Relaxed structures from a DFT study of these cases:
- interstitial C in Al3V (I4/mmm)
- interstitial C next to a vacancy of Al in Al3V (I4/mmm)
- interstitial C next to a vacancy of V in Al3V (I4/mmm)

They can include metastable forms and reference structures, such as a clean host or a free molecule. Learned potentials proposed many of the starting structures, and made any amorphous part.

A periodic cell (Al192CV64), relaxed in r2SCAN:
257
Lattice="0 0 -16.4825 0 -14.9803 8.2412 -14.9803 0 8.2412" pbc="T T T"
Al 0 -1.894 -14.414
Al -1.892 -0.038 -14.408
Al 0 -3.751 -12.357
V -1.876 -1.878 -12.36
Al -3.747 -0.004 -12.356
Al 0 -0.02 -12.352
Al 0 -9.341 -10.309
Al -1.879 -7.483 -10.306
Al -3.75 -5.616 -10.301
Al 0 -5.618 -10.3
Al -5.62 -3.745 -10.301
Al -1.875 -3.748 -10.3
Al -7.489 -1.873 -10.303
Al -3.746 -1.875 -10.3
Al 0 -1.878 -10.298
Al -9.36 -0.003 -10.302
Al -5.618 0 -10.301
Al -1.873 -0.003 -10.301
C 0 -13.108 -8.241
V 0 -11.167 -8.241
Al -1.901 -9.332 -8.241
V -3.756 -7.482 -8.241
V 0 -7.493 -8.241
Al -5.622 -5.615 -8.241
Al -1.876 -5.616 -8.241
V -7.488 -3.746 -8.241
V -3.746 -3.744 -8.241
V 0 -3.747 -8.241
Al -9.352 -1.879 -8.241
Al -5.617 -1.872 -8.241
Al -1.873 -1.874 -8.241
V -11.222 -0.015 -8.241
V -7.49 0.001 -8.241
Al -3.752 -13.108 -6.172
Al -5.62 -11.232 -6.18
Al -1.892 -11.197 -6.167
Al -7.492 -9.362 -6.18
Al -3.76 -9.349 -6.178
Al 0 -9.341 -6.173
Al -9.361 -7.491 -6.182
Al -5.624 -7.485 -6.18
Al -1.879 -7.483 -6.176
Al -11.23 -5.619 -6.182
Al -7.49 -5.618 -6.18
Al -3.75 -5.616 -6.182
Al 0 -5.618 -6.183
Al -13.101 -3.753 -6.176
Al -9.356 -3.751 -6.18
Al -5.62 -3.745 -6.182
Al -1.875 -3.748 -6.182
Al -11.22 -1.886 -6.178
Al -7.489 -1.873 -6.18
Al -3.746 -1.875 -6.182
Al 0 -1.878 -6.184
Al -13.089 -0.038 -6.167
Al -9.36 -0.003 -6.18
Al -5.618 0 -6.182
Al -1.873 -0.003 -6.182
Al 0 -13.108 -6.122
V -5.615 -13.108 -4.121
V -1.861 -13.108 -4.146
Al -7.49 -11.235 -4.121
Al -3.747 -11.231 -4.115
Al 0 -11.215 -4.111
V -13.104 -9.357 -4.123
V -9.362 -9.362 -4.122
V -5.619 -9.362 -4.12
V -1.876 -9.357 -4.118
Al -11.23 -7.486 -4.124
Al -7.49 -7.49 -4.121
Al -3.75 -7.486 -4.117
Al 0 -7.484 -4.116
V -13.106 -5.618 -4.121
V -9.36 -5.618 -4.121
V -5.621 -5.618 -4.121
V -1.875 -5.618 -4.121
Al 0 -3.751 -4.125
Al -11.23 -3.749 -4.117
Al -7.49 -3.746 -4.121
Al -3.75 -3.749 -4.124
V -13.104 -1.878 -4.118
V -9.362 -1.873 -4.12
V -5.619 -1.873 -4.122
V -1.876 -1.878 -4.123
Al -11.233 -0.004 -4.115
Al -7.49 0 -4.121
Al -3.747 -0.004 -4.126
Al 0 -0.02 -4.13
Al -11.229 -13.108 -2.07
Al -7.49 -13.108 -2.061
Al -3.745 -13.108 -2.06
Al 0 -13.108 -2.064
Al -13.089 -11.197 -2.075
Al -9.36 -11.232 -2.061
Al -5.618 -11.235 -2.06
Al -1.873 -11.232 -2.059
Al -7.489 -9.362 -2.061
Al -3.746 -9.361 -2.059
Al 0 -9.357 -2.057
Al -11.22 -9.349 -2.064
Al -13.101 -7.483 -2.065
Al -9.356 -7.485 -2.061
Al -5.62 -7.491 -2.059
Al -1.875 -7.487 -2.059
Al -11.23 -5.616 -2.06
Al -7.49 -5.618 -2.061
Al -3.75 -5.619 -2.06
Al 0 -5.617 -2.059
Al -5.624 -3.751 -2.061
Al -1.879 -3.753 -2.065
Al -13.105 -3.748 -2.059
Al -9.361 -3.745 -2.059
Al -11.234 -1.875 -2.059
Al -7.492 -1.873 -2.061
Al -3.76 -1.886 -2.064
Al 0 -1.894 -2.068
Al -13.108 -0.003 -2.059
Al -9.362 0 -2.06
Al -5.62 -0.003 -2.061
Al -1.892 -0.038 -2.075
V -3.742 -14.978 0
V 0 -14.978 0
Al -12.991 -13.108 0
Al -9.359 -13.108 0
Al -5.618 -13.108 0
Al -1.872 -13.108 0
V -11.222 -11.22 0
V -7.49 -11.236 0
V -3.742 -11.237 0
V 0 -11.237 0
Al -9.352 -9.356 0
Al -5.617 -9.364 0
Al -1.873 -9.361 0
Al -13.079 -9.332 0
V -11.225 -7.482 0
V -7.488 -7.49 0
V -3.746 -7.491 0
V 0 -7.488 0
Al -13.104 -5.616 0
Al -9.359 -5.615 0
Al -5.622 -5.621 0
Al -1.876 -5.619 0
V -3.756 -3.753 0
V -11.234 -3.744 0
V -7.492 -3.746 0
V 0 -3.743 0
Al -13.107 -1.874 0
Al -9.363 -1.872 0
Al -5.628 -1.879 0
Al -1.901 -1.903 0
V 0 -0.068 0
V -7.49 0.001 0
V -3.758 -0.015 0
Al -11.229 -13.108 2.07
Al -7.49 -13.108 2.061
Al -3.745 -13.108 2.06
Al 0 -13.108 2.064
Al -13.089 -11.197 2.075
Al -9.36 -11.232 2.061
Al -5.618 -11.235 2.06
Al -1.873 -11.232 2.059
Al -7.489 -9.362 2.061
Al -3.746 -9.361 2.059
Al 0 -9.357 2.057
Al -11.22 -9.349 2.064
Al -13.101 -7.483 2.065
Al -9.356 -7.485 2.061
Al -5.62 -7.491 2.059
Al -1.875 -7.487 2.059
Al -11.23 -5.616 2.06
Al -7.49 -5.618 2.061
Al -3.75 -5.619 2.06
Al 0 -5.617 2.059
Al -5.624 -3.751 2.061
Al -1.879 -3.753 2.065
Al -13.105 -3.748 2.059
Al -9.361 -3.745 2.059
Al -11.234 -1.875 2.059
Al -7.492 -1.873 2.061
Al -3.76 -1.886 2.064
Al -13.108 -0.003 2.059
Al -9.362 0 2.06
Al -5.62 -0.003 2.061
V -13.119 -13.108 4.095
V -9.366 -13.108 4.12
V -5.615 -13.108 4.121
V -1.861 -13.108 4.146
Al -11.233 -11.231 4.126
Al -7.49 -11.235 4.121
Al -3.747 -11.231 4.115
Al 0 -11.215 4.111
V -13.104 -9.357 4.123
V -9.362 -9.362 4.122
V -5.619 -9.362 4.12
V -1.876 -9.357 4.118
Al -11.23 -7.486 4.124
Al -7.49 -7.49 4.121
Al -3.75 -7.486 4.117
Al 0 -7.484 4.116
V -13.106 -5.618 4.121
V -9.36 -5.618 4.121
V -5.621 -5.618 4.121
V -1.875 -5.618 4.121
Al -11.23 -3.749 4.117
Al -7.49 -3.746 4.121
Al -3.75 -3.749 4.124
V -13.104 -1.878 4.118
V -9.362 -1.873 4.12
V -5.619 -1.873 4.122
Al -11.233 -0.004 4.115
Al -7.49 0 4.121
Al 0 -13.108 6.122
Al -11.235 -13.108 6.181
Al -7.49 -13.108 6.18
Al -3.752 -13.108 6.172
Al -13.108 -11.232 6.182
Al -9.362 -11.235 6.182
Al -5.62 -11.232 6.18
Al -1.892 -11.197 6.167
Al -11.234 -9.361 6.182
Al -7.492 -9.362 6.18
Al -3.76 -9.349 6.178
Al -13.105 -7.487 6.182
Al -9.361 -7.491 6.182
Al -5.624 -7.485 6.18
Al -11.23 -5.619 6.182
Al -7.49 -5.618 6.18
Al -13.101 -3.753 6.176
Al -9.356 -3.751 6.18
Al -11.22 -1.886 6.178
Al -13.089 -0.038 6.167
V -11.239 -14.978 8.241
Al -13.109 -13.108 8.241
Al -9.363 -13.108 8.241
Al -5.621 -13.108 8.241
Al -1.989 -13.108 8.241
V -11.239 -11.237 8.241
V -7.49 -11.236 8.241
V -3.758 -11.22 8.241
Al -13.107 -9.361 8.241
Al -9.363 -9.364 8.241
Al -5.628 -9.356 8.241
V -11.234 -7.491 8.241
V -7.492 -7.49 8.241
Al -13.104 -5.619 8.241
Al -9.359 -5.621 8.241
V -11.225 -3.753 8.241
Al -13.079 -1.903 8.241
Al -11.235 -13.108 10.301
Al -7.49 -13.108 10.302
Al -13.108 -11.232 10.301
Al -9.362 -11.235 10.301
Al -11.234 -9.361 10.3
Al -13.105 -7.487 10.3
V -13.119 -13.108 12.388
V -9.366 -13.108 12.362
Al -11.233 -11.231 12.356

A periodic cell (Al191CV64), relaxed in r2SCAN:
256
Lattice="0 0 -16.4825 0 -14.9803 8.2412 -14.9803 0 8.2412" pbc="T T T"
Al -0.006 -1.867 -14.43
Al -0.002 -3.742 -12.368
V -1.873 -1.87 -12.366
Al -1.873 -7.486 -10.306
Al -3.746 -5.615 -10.303
Al 0.001 -5.615 -10.303
Al -5.615 -3.742 -10.303
Al -1.873 -3.742 -10.304
Al -7.488 -1.873 -10.302
Al -3.742 -1.869 -10.309
Al -0.003 -1.869 -10.309
Al -9.361 -0.003 -10.301
Al -5.615 0 -10.307
Al -1.873 0.001 -10.314
C -1.873 -11.323 -8.241
Al -1.873 -9.281 -8.241
V -3.759 -7.477 -8.241
Al -5.621 -5.609 -8.241
Al -1.873 -5.615 -8.241
V -7.49 -3.744 -8.241
V -3.744 -3.744 -8.241
V -0.001 -3.744 -8.241
Al -9.36 -1.875 -8.241
Al -5.613 -1.869 -8.241
Al -1.873 -1.87 -8.241
V -14.918 -0.052 -8.241
V -11.222 -0.005 -8.241
V -7.488 -0.001 -8.241
Al -1.873 -14.932 -6.276
Al -3.763 -13.124 -6.228
Al -1.873 -11.287 -6.19
Al -5.634 -11.237 -6.175
Al -7.496 -9.358 -6.176
Al -3.769 -9.354 -6.173
Al -9.365 -7.487 -6.181
Al -5.625 -7.479 -6.177
Al -1.873 -7.486 -6.177
Al -11.238 -5.616 -6.182
Al -7.493 -5.613 -6.18
Al -3.746 -5.615 -6.18
Al 0.001 -5.615 -6.18
Al -13.111 -3.745 -6.18
Al -9.362 -3.746 -6.18
Al -5.615 -3.742 -6.179
Al -1.873 -3.742 -6.179
Al -11.23 -1.878 -6.18
Al -7.488 -1.873 -6.181
Al -3.742 -1.869 -6.174
Al -0.003 -1.869 -6.174
Al -13.097 -0.013 -6.185
Al -9.361 -0.003 -6.182
Al -5.615 0 -6.175
Al -1.873 0.001 -6.169
V -1.873 -13.101 -4.165
Al -3.739 -14.976 -4.15
Al -0.006 -14.976 -4.15
V -5.625 -13.111 -4.12
Al -7.494 -11.236 -4.119
Al -3.756 -11.246 -4.139
V -9.363 -9.361 -4.121
V -5.621 -9.361 -4.118
V -1.873 -9.373 -4.145
Al -11.233 -7.487 -4.124
Al -7.492 -7.487 -4.117
Al -3.746 -7.491 -4.119
Al 0.001 -7.491 -4.119
V -13.108 -5.618 -4.121
V -9.363 -5.616 -4.121
V -5.617 -5.618 -4.12
V -1.873 -5.621 -4.122
Al -11.236 -3.746 -4.121
Al -7.49 -3.746 -4.121
Al -3.743 -3.742 -4.115
Al -0.002 -3.742 -4.115
V -13.106 -1.875 -4.119
V -9.363 -1.876 -4.121
V -5.62 -1.875 -4.123
V -1.873 -1.87 -4.117
Al -11.234 -0.004 -4.122
Al -7.492 -0.004 -4.12
Al -11.232 -13.113 -2.061
Al -7.49 -13.111 -2.06
Al -3.746 -13.11 -2.069
Al 0.001 -13.11 -2.069
Al -13.092 -11.237 -2.066
Al -9.363 -11.237 -2.059
Al -5.618 -11.238 -2.063
Al -1.873 -11.24 -2.075
Al -14.956 -9.354 -2.068
Al -11.23 -9.358 -2.065
Al -7.49 -9.363 -2.059
Al -3.745 -9.368 -2.066
Al -0.001 -9.368 -2.066
Al -13.1 -7.479 -2.064
Al -9.361 -7.487 -2.06
Al -5.616 -7.492 -2.06
Al -1.873 -7.494 -2.062
Al -11.233 -5.613 -2.061
Al -7.488 -5.616 -2.06
Al -3.743 -5.618 -2.059
Al -0.002 -5.618 -2.059
Al -13.11 -3.742 -2.062
Al -9.363 -3.746 -2.061
Al -5.614 -3.745 -2.061
Al -1.873 -3.742 -2.055
Al -11.238 -1.873 -2.06
Al -7.496 -1.878 -2.062
Al -3.739 -1.867 -2.052
Al -0.006 -1.867 -2.052
Al -13.111 0 -2.066
Al -9.364 -0.003 -2.059
Al -5.629 -0.013 -2.056
V -3.741 -14.977 0
V -0.004 -14.977 0
Al -13.112 -13.129 0
Al -9.363 -13.11 0
Al -5.616 -13.11 0
Al -1.873 -13.109 0
V -14.927 -11.193 0
V -11.239 -11.236 0
V -7.49 -11.236 0
V -3.741 -11.238 0
V -0.004 -11.238 0
Al -9.361 -9.362 0
Al -5.615 -9.366 0
Al -1.873 -9.368 0
Al -13.079 -9.336 0
V -14.967 -7.477 0
V -11.227 -7.481 0
V -7.488 -7.491 0
V -3.743 -7.496 0
V -0.002 -7.496 0
Al -13.104 -5.609 0
Al -9.36 -5.615 0
Al -5.615 -5.618 0
Al -1.873 -5.618 0
V -3.742 -3.752 0
V -0.003 -3.752 0
V -11.236 -3.744 0
V -7.493 -3.75 0
Al -13.112 -1.869 0
Al -9.365 -1.875 0
Al -5.627 -1.884 0
Al -1.873 -1.841 0
V -3.807 -0.052 0
V -11.237 -0.001 0
V -7.503 -0.005 0
Al -14.962 -13.124 2.013
Al -11.232 -13.113 2.061
Al -7.49 -13.111 2.06
Al -3.746 -13.11 2.069
Al 0.001 -13.11 2.069
Al -13.092 -11.237 2.066
Al -9.363 -11.237 2.059
Al -5.618 -11.238 2.063
Al -1.873 -11.24 2.075
Al -14.956 -9.354 2.068
Al -11.23 -9.358 2.065
Al -7.49 -9.363 2.059
Al -3.745 -9.368 2.066
Al -0.001 -9.368 2.066
Al -13.1 -7.479 2.064
Al -9.361 -7.487 2.06
Al -5.616 -7.492 2.06
Al -1.873 -7.494 2.062
Al -11.233 -5.613 2.061
Al -7.488 -5.616 2.06
Al -3.743 -5.618 2.059
Al -0.002 -5.618 2.059
Al -13.11 -3.742 2.062
Al -9.363 -3.746 2.061
Al -5.614 -3.745 2.061
Al -1.873 -3.742 2.055
Al -11.238 -1.873 2.06
Al -7.496 -1.878 2.062
Al -3.739 -1.867 2.052
Al -13.111 0 2.066
Al -9.364 -0.003 2.059
Al -5.629 -0.013 2.056
Al -3.739 -14.976 4.15
Al -0.006 -14.976 4.15
V -13.1 -13.111 4.121
V -9.363 -13.109 4.121
V -5.625 -13.111 4.12
Al -14.97 -11.246 4.102
Al -11.232 -11.236 4.123
Al -7.494 -11.236 4.119
Al -3.756 -11.246 4.139
V -13.104 -9.361 4.123
V -9.363 -9.361 4.121
V -5.621 -9.361 4.118
V -1.873 -9.373 4.145
Al -11.233 -7.487 4.124
Al -7.492 -7.487 4.117
Al -3.746 -7.491 4.119
Al 0.001 -7.491 4.119
V -13.108 -5.618 4.121
V -9.363 -5.616 4.121
V -5.617 -5.618 4.12
V -1.873 -5.621 4.122
Al -11.236 -3.746 4.121
Al -7.49 -3.746 4.121
Al -3.743 -3.742 4.115
V -13.106 -1.875 4.119
V -9.363 -1.876 4.121
V -5.62 -1.875 4.123
Al -11.234 -0.004 4.122
Al -7.492 -0.004 4.12
V -1.873 -13.101 4.165
Al -11.236 -13.111 6.181
Al -7.493 -13.113 6.18
Al -3.763 -13.124 6.228
Al -1.873 -11.287 6.19
Al -13.108 -11.238 6.179
Al -9.362 -11.237 6.182
Al -5.634 -11.237 6.175
Al -11.235 -9.363 6.182
Al -7.496 -9.358 6.176
Al -3.769 -9.354 6.173
Al -13.109 -7.492 6.182
Al -9.365 -7.487 6.181
Al -5.625 -7.479 6.177
Al -11.238 -5.616 6.182
Al -7.493 -5.613 6.18
Al -13.111 -3.745 6.18
Al -9.362 -3.746 6.18
Al -11.23 -1.878 6.18
Al -13.097 -0.013 6.185
Al -1.873 -14.932 6.276
Al -13.11 -13.11 8.241
Al -9.363 -13.11 8.241
Al -5.613 -13.129 8.241
V -11.235 -11.236 8.241
V -7.486 -11.236 8.241
V -3.798 -11.193 8.241
Al -13.111 -9.366 8.241
Al -9.364 -9.362 8.241
Al -5.646 -9.336 8.241
V -11.237 -7.491 8.241
V -7.498 -7.481 8.241
Al -13.111 -5.618 8.241
Al -9.365 -5.615 8.241
V -11.232 -3.75 8.241
Al -13.099 -1.884 8.241
Al -11.236 -13.111 10.302
Al -7.493 -13.113 10.302
Al -13.108 -11.238 10.304
Al -9.362 -11.237 10.3
Al -11.235 -9.363 10.3
Al -13.109 -7.492 10.301
V -13.1 -13.111 12.361
V -9.363 -13.109 12.362
Al -14.97 -11.246 12.38
Al -11.232 -11.236 12.36
V -13.104 -9.361 12.359
Al -14.962 -13.124 14.47

A periodic cell (Al191CV64), relaxed in r2SCAN:
256
Lattice="0 0 -16.4825 0 -14.9803 8.2412 -14.9803 0 8.2412" pbc="T T T"
V 0 -0.066 -16.421
Al 0 -1.891 -14.41
Al -1.883 -0.034 -14.405
Al 0 -3.752 -12.358
V -1.878 -1.883 -12.355
Al -3.746 -0.003 -12.359
Al 0 -0.018 -12.353
Al 0 -9.375 -10.306
Al -1.872 -7.493 -10.306
Al -3.746 -5.62 -10.302
Al 0 -5.622 -10.3
Al -5.619 -3.746 -10.302
Al -1.874 -3.748 -10.3
Al -7.491 -1.872 -10.304
Al -3.746 -1.875 -10.3
Al 0 -1.877 -10.297
Al -9.365 0.001 -10.303
Al -5.619 0 -10.302
Al -1.873 -0.003 -10.3
C 0 -13.108 -8.251
Al -1.896 -9.346 -8.251
V 0 0 -8.251
V -3.752 -11.226 -8.235
V 0 -11.169 -8.18
V -3.75 -7.485 -8.242
V 0 -7.496 -8.24
Al -5.619 -5.617 -8.244
Al -1.874 -5.618 -8.241
V -7.491 -3.746 -8.242
V -3.746 -3.745 -8.241
V 0 -3.749 -8.242
Al -9.362 -1.874 -8.247
Al -5.62 -1.873 -8.243
Al -1.871 -1.871 -8.236
V -11.228 -0.009 -8.235
V -7.494 0 -8.243
V -3.749 -0.002 -8.25
Al -3.737 -13.108 -6.18
Al -5.614 -11.236 -6.182
Al -1.883 -11.201 -6.163
Al -7.488 -9.363 -6.182
Al -3.755 -9.353 -6.179
Al 0 -9.344 -6.169
Al -9.362 -7.493 -6.182
Al -5.62 -7.485 -6.181
Al -1.877 -7.485 -6.178
Al -11.235 -5.623 -6.18
Al -7.49 -5.618 -6.181
Al -3.746 -5.612 -6.18
Al 0 -5.616 -6.181
Al -9.36 -3.75 -6.181
Al -13.103 -3.75 -6.178
Al -5.618 -3.743 -6.182
Al -1.868 -3.74 -6.181
Al -11.225 -1.883 -6.179
Al -7.492 -1.872 -6.182
Al -3.744 -1.87 -6.184
Al 0 -1.856 -6.171
Al -13.097 -0.034 -6.163
Al -9.366 0.001 -6.182
Al -5.62 -0.001 -6.185
Al 0 -13.108 -6.128
V -5.616 -13.108 -4.121
V -1.866 -13.108 -4.135
Al -7.49 -11.235 -4.122
Al -3.746 -11.232 -4.117
Al 0 -11.217 -4.112
V -9.362 -9.364 -4.123
V -5.619 -9.36 -4.121
V -1.878 -9.353 -4.113
Al -11.238 -7.499 -4.12
Al -7.491 -7.49 -4.12
Al -3.748 -7.484 -4.117
Al 0 -7.483 -4.117
V -13.107 -5.622 -4.12
V -9.362 -5.621 -4.121
V -5.618 -5.614 -4.121
V -1.873 -5.613 -4.12
Al -11.232 -3.751 -4.117
Al -7.489 -3.745 -4.12
Al -3.742 -3.737 -4.12
Al 0 -3.737 -4.121
V -13.103 -1.883 -4.113
V -9.361 -1.875 -4.121
V -5.619 -1.871 -4.123
V -1.866 -1.865 -4.127
Al -11.234 -0.003 -4.117
Al -7.49 0 -4.122
Al -3.747 -0.004 -4.125
Al -11.251 -13.108 -2.08
Al -7.493 -13.108 -2.063
Al -3.746 -13.108 -2.062
Al 0 -13.108 -2.063
Al -13.192 -11.31 -2.081
Al -9.365 -11.236 -2.062
Al -5.619 -11.235 -2.061
Al -1.873 -11.232 -2.059
Al -11.264 -9.394 -2.065
Al -7.491 -9.363 -2.063
Al -3.746 -9.361 -2.059
Al 0 -9.358 -2.055
Al -13.108 -7.493 -2.065
Al -9.372 -7.5 -2.062
Al -5.619 -7.489 -2.061
Al -1.874 -7.487 -2.059
Al -11.235 -5.62 -2.06
Al -7.49 -5.618 -2.061
Al -3.746 -5.615 -2.06
Al 0 -5.613 -2.059
Al -13.107 -3.748 -2.059
Al -9.361 -3.746 -2.061
Al -5.609 -3.736 -2.062
Al -1.872 -3.742 -2.065
Al -11.234 -1.875 -2.059
Al -7.489 -1.872 -2.063
Al 0 -1.86 -2.065
Al -3.716 -1.841 -2.065
Al -13.107 -0.003 -2.059
Al -9.362 0 -2.061
Al -5.615 0.001 -2.062
Al -13.027 -13.108 -0.042
Al -9.369 -13.108 -0.005
Al -5.62 -13.108 0
Al -1.874 -13.108 0.001
V -11.228 -11.226 0.006
V -7.494 -11.236 -0.002
V -3.749 -11.233 -0.009
V 0 -11.236 -0.01
Al -9.362 -9.361 -0.006
Al -5.62 -9.362 -0.002
Al -1.871 -9.364 0.005
Al -13.085 -9.346 -0.01
V -11.231 -7.485 0
V -7.491 -7.49 -0.001
V -3.746 -7.49 0
V 0 -7.486 -0.001
Al -13.106 -5.618 0
Al -9.361 -5.617 -0.002
Al -5.619 -5.618 -0.002
Al -1.874 -5.618 0
V -11.234 -3.745 0
V -7.489 -3.746 -0.001
V -3.75 -3.75 0
V 0 -3.739 0.002
Al -13.109 -1.871 0.005
Al -9.36 -1.873 -0.002
Al -5.618 -1.874 -0.006
Al -1.896 -1.889 -0.01
V -11.231 -0.002 -0.009
V -7.486 0 -0.002
V -3.752 -0.009 0.006
Al -1.874 -14.972 2.061
Al -11.243 -13.108 2.061
Al -7.493 -13.108 2.058
Al -3.749 -13.108 2.055
Al 0 -13.108 2.065
Al -13.097 -11.201 2.078
Al -9.366 -11.236 2.059
Al -5.62 -11.235 2.057
Al -1.874 -11.243 2.061
Al -11.225 -9.353 2.063
Al -7.492 -9.363 2.059
Al -3.744 -9.365 2.057
Al 0 -9.379 2.071
Al -13.103 -7.485 2.063
Al -9.36 -7.485 2.06
Al -5.618 -7.493 2.06
Al -1.868 -7.495 2.06
Al -11.235 -5.612 2.061
Al -7.49 -5.618 2.06
Al -3.746 -5.623 2.061
Al 0 -5.619 2.061
Al -5.62 -3.75 2.06
Al -13.112 -3.74 2.06
Al -9.362 -3.743 2.06
Al -1.877 -3.75 2.063
Al -11.236 -1.87 2.057
Al -7.488 -1.872 2.059
Al -3.755 -1.883 2.063
Al -9.36 -0.001 2.057
Al -5.614 0.001 2.059
V -13.114 -13.108 4.107
V -9.364 -13.108 4.12
V -5.62 -13.108 4.119
V -1.928 -13.108 4.074
Al -11.234 -11.232 4.124
Al -7.49 -11.235 4.119
Al -3.747 -11.231 4.117
V -13.103 -9.353 4.128
V -9.361 -9.36 4.121
V -5.619 -9.364 4.118
V -1.866 -9.37 4.114
Al -11.232 -7.484 4.124
Al -7.489 -7.49 4.122
Al -3.742 -7.499 4.122
Al 0 -7.498 4.12
V -13.107 -5.613 4.121
V -9.362 -5.614 4.12
V -5.618 -5.621 4.12
V -1.873 -5.622 4.121
Al -3.748 -3.751 4.124
Al -11.238 -3.737 4.122
Al -7.491 -3.745 4.122
V -13.115 -1.865 4.114
V -9.362 -1.871 4.118
V -5.619 -1.875 4.121
Al -11.234 -0.004 4.117
Al -7.49 0 4.119
Al 0 -14.906 4.159
Al 0 -11.309 4.159
Al -1.788 -14.906 6.16
Al -11.234 -13.108 6.179
Al -7.488 -13.108 6.179
Al -3.729 -13.108 6.161
Al -1.788 -11.31 6.16
Al -13.107 -11.232 6.182
Al -9.362 -11.235 6.18
Al -5.615 -11.236 6.179
Al -11.234 -9.361 6.182
Al -7.489 -9.363 6.179
Al -3.716 -9.394 6.176
Al -13.107 -7.487 6.183
Al -9.361 -7.489 6.181
Al -5.609 -7.5 6.179
Al -11.235 -5.615 6.181
Al -7.49 -5.618 6.18
Al -13.108 -3.742 6.177
Al -9.372 -3.736 6.179
Al -11.264 -1.841 6.176
Al -13.107 -13.108 8.242
Al -9.36 -13.108 8.241
Al -5.611 -13.108 8.236
Al -1.954 -13.108 8.2
V -11.231 -11.233 8.233
V -7.486 -11.236 8.239
Al -13.109 -9.364 8.246
Al -9.36 -9.362 8.24
Al -5.618 -9.361 8.235
V -11.234 -7.49 8.241
V -7.489 -7.49 8.24
Al -13.106 -5.618 8.242
Al -9.361 -5.618 8.239
V -11.231 -3.75 8.241
Al -13.085 -1.889 8.231
Al -13.106 -14.972 10.302
Al -11.232 -13.108 10.296
Al -7.488 -13.108 10.3
Al -13.106 -11.243 10.302
Al -9.36 -11.235 10.298
Al -11.236 -9.365 10.298
Al -13.112 -7.495 10.301
V -13.053 -13.108 12.315
V -9.36 -13.108 12.36
Al -11.234 -11.231 12.358
V -13.115 -9.37 12.355
Al -13.192 -14.906 14.401
